NaCuZrS3 (space group Cmcm, orthorhombic) by HSE06+SOC => undoped carriers of each sign (600 K) 1.7e+14 per cm³
Cu2ZnSnSe4 (space group I-42m) by HSE06+SOC => undoped carriers of each sign (300 K) 5.3e+13 per cm³, undoped carriers of each sign (600 K) 4.8e+16 per cm³
arsenic(III) selenide (As2Se3) (space group P-3m1, trigonal) by r2SCAN+SOC (remark: The undoped crystal's own electrons and holes change the coefficient by 10 μV/K or more up to 10¹⁸ per cm³ at 600 K and up to 10¹⁹ at 900 K, and the second set's often at heavier doping and lower temperature too. Those values, of which some even have their sign reversed, hang on the gap, and on giving electrons and holes the same relaxation time. r2SCAN usually makes a gap too narrow. HSE06 gives these bands a gap of 0.83 eV) => undoped carriers of each sign (300 K) 1.2e+14 per cm³
alpha-V2O5 (space group Pmmn) by r2SCAN+SOC => undoped carriers of each sign (900 K) 2.3e+15 per cm³
Ba2ZnBiP (space group P21/m, monoclinic) by HSE06+SOC => undoped carriers of each sign (300 K) 5.9e+13 per cm³
RbNdTe2 (space group R-3m) by r2SCAN+SOC => undoped carriers of each sign (600 K) 2.4e+14 per cm³
AgCuAl2O4 (space group P-6m2, hexagonal) by r2SCAN+SOC (remark: The undoped crystal's own electrons and holes change the coefficient by 10 μV/K or more up to 10¹⁸ per cm³ at 900 K, and the second set's often at heavier doping and lower temperature too. Those values hang on the gap, and on giving electrons and holes the same relaxation time. r2SCAN usually makes a gap too narrow. HSE06 gives these bands a gap of 2.34 eV) => undoped carriers of each sign (600 K) 2.2e+15 per cm³
Sr2Zn2As3 (space group C2/m, monoclinic) by HSE06+SOC => undoped carriers of each sign (300 K) 5.6e+13 per cm³
half-Heusler TaCoSn by HSE06+SOC => undoped carriers of each sign (900 K) 6.2e+16 per cm³
MnAlSi (space group Pnma, orthorhombic) by HSE06+SOC => undoped carriers of each sign (900 K) 3e+15 per cm³
AlAsS3 (space group C2/m, monoclinic) by HSE06+SOC => undoped carriers of each sign (900 K) 1.3e+15 per cm³
perovskite calcium metaplumbate by r2SCAN+SOC (remark: The undoped crystal's own electrons and holes change the coefficient by 10 μV/K or more up to 10¹⁸ per cm³ at 900 K, and the second set's often at heavier doping and lower temperature too. Those values hang on the gap, and on giving electrons and holes the same relaxation time. r2SCAN usually makes a gap too narrow. HSE06 gives these bands a gap of 1.70 eV) => undoped carriers of each sign (600 K) 8.6e+14 per cm³
Ti3O3N2 (space group Cm, monoclinic) by r2SCAN+SOC => undoped carriers of each sign (900 K) 2.2e+15 per cm³
Ca3C3Se (space group P-6m2, hexagonal) by HSE06+SOC => undoped carriers of each sign (900 K) 1.8e+15 per cm³
Ce(SO4)2·4H2O (space group Fddd) by r2SCAN+SOC (remark: The undoped crystal's own electrons and holes change the coefficient by 10 μV/K or more up to 10¹⁸ per cm³ at 900 K, and the second set's often at heavier doping and lower temperature too. Those values hang on the gap, and on giving electrons and holes the same relaxation time. r2SCAN usually makes a gap too narrow. HSE06 gives these bands a gap of 2.56 eV; The holes are so heavy that they may hop rather than move in bands, which the calculation assumes) => undoped carriers of each sign (600 K) 1.7e+16 per cm³
CdC6O4Cl2·3H2O (space group C2/c, monoclinic) by HSE06+SOC => undoped carriers of each sign (900 K) 1.9e+15 per cm³